First-principles data

formula & symmetry & theory & result \\
\hline
Zn2Al3Sb3Te2 & No. 5 & an optimally tuned hybrid (PBE-based, with a spin-orbit correction) & calculated excess of the least direct gap over the band gap, by the optimally tuned hybrid 0.13 eV \\
half-Heusler LiMgSb & - & an optimally tuned hybrid (PBE-based, with a spin-orbit correction) & calculated excess of the least direct gap over the band gap, by the optimally tuned hybrid 0.89 eV \\
Na2W2O7 & No. 64 & an optimally tuned hybrid (PBE-based, with a spin-orbit correction) & calculated excess of the least direct gap over the band gap, by the optimally tuned hybrid 0.01 eV \\
antifluorite K2S & - & an optimally tuned hybrid (PBE-based) & calculated excess of the least direct gap over the band gap, by the optimally tuned hybrid 0.20 eV; tuned share of exact exchange at short range 41.8 %; spread of the Wannier function that it's tuned on 2.27 Å² \\
Lu2Zr5O13 & No. 119 & an optimally tuned hybrid (PBE-based, with a spin-orbit correction) & calculated excess of the least direct gap over the band gap, by the optimally tuned hybrid 0.12 eV \\
La3NbO7 & Pnma & an optimally tuned hybrid (PBE-based, with a spin-orbit correction) & calculated excess of the least direct gap over the band gap, by the optimally tuned hybrid 0.00 eV \\
Sr2B5O9(OH)·H2O & No. 1 & an optimally tuned hybrid (PBE-based, with a spin-orbit correction) & calculated excess of the least direct gap over the band gap, by the optimally tuned hybrid 0.05 eV \\
AcInO3 & No. 62 & an optimally tuned hybrid (PBE-based, with a spin-orbit correction) & calculated excess of the least direct gap over the band gap, by the optimally tuned hybrid 0.00 eV \\
Ba4Sb2O & No. 129 & an optimally tuned hybrid (PBE-based, with a spin-orbit correction) & calculated excess of the least direct gap over the band gap, by the optimally tuned hybrid 0.00 eV \\
ZnTe & No. 216 & an optimally tuned hybrid (PBE-based, with a spin-orbit correction) & calculated excess of the least direct gap over the band gap, by the optimally tuned hybrid 0.00 eV \\
BeSiAs2 & No. 115 & an optimally tuned hybrid (PBE-based, with a spin-orbit correction) & calculated excess of the least direct gap over the band gap, by the optimally tuned hybrid 0.27 eV \\
Na4Cu2SbP & No. 38 & an optimally tuned hybrid (PBE-based, with a spin-orbit correction) & calculated excess of the least direct gap over the band gap, by the optimally tuned hybrid 0.14 eV \\
LiY2CuSe4 & No. 14 & an optimally tuned hybrid (PBE-based, with a spin-orbit correction) & calculated excess of the least direct gap over the band gap, by the optimally tuned hybrid 0.00 eV \\
Li2PbS2 & No. 164 & an optimally tuned hybrid (PBE-based, with a spin-orbit correction) & calculated excess of the least direct gap over the band gap, by the optimally tuned hybrid 0.00 eV \\
Pb2(PO4)I & No. 14 & an optimally tuned hybrid (PBE-based, with a spin-orbit correction) & calculated excess of the least direct gap over the band gap, by the optimally tuned hybrid 0.02 eV \\
Mg2SeS & No. 166 & an optimally tuned hybrid (PBE-based, with a spin-orbit correction) & calculated excess of the least direct gap over the band gap, by the optimally tuned hybrid 0.95 eV \\
Ca2Mg2Zn4As2Te3Se2 & No. 160 & an optimally tuned hybrid (PBE-based, with a spin-orbit correction) & calculated excess of the least direct gap over the band gap, by the optimally tuned hybrid 0.00 eV \\
CsGaSe2-mC64 & C2/c & an optimally tuned hybrid (PBE-based, with a spin-orbit correction) & calculated excess of the least direct gap over the band gap, by the optimally tuned hybrid 0.00 eV \\
NaAgCl2 & No. 166 & an optimally tuned hybrid (PBE-based, with a spin-orbit correction) & calculated excess of the least direct gap over the band gap, by the optimally tuned hybrid 0.13 eV \\
Ac3AgSiSe7 & No. 173 & an optimally tuned hybrid (PBE-based, with a spin-orbit correction) & calculated excess of the least direct gap over the band gap, by the optimally tuned hybrid 0.21 eV \\
NaCa3AlAs2Se2 & No. 15 & an optimally tuned hybrid (PBE-based, with a spin-orbit correction) & calculated excess of the least direct gap over the band gap, by the optimally tuned hybrid 0.04 eV \\
Be2SnGeP4 & No. 17 & an optimally tuned hybrid (PBE-based, with a spin-orbit correction) & calculated excess of the least direct gap over the band gap, by the optimally tuned hybrid 0.03 eV \\
TlAsS3 & Immm & an optimally tuned hybrid (PBE-based, with a spin-orbit correction) & calculated excess of the least direct gap over the band gap, by the optimally tuned hybrid 0.05 eV \\
AlTaO4 & No. 152 & an optimally tuned hybrid (PBE-based, with a spin-orbit correction) & calculated excess of the least direct gap over the band gap, by the optimally tuned hybrid 0.00 eV \\